Computed values

We ran r²SCAN+rVV10 on SnMgF4 [P-1] and found that its magnetic moment is 0.0 μB per atom.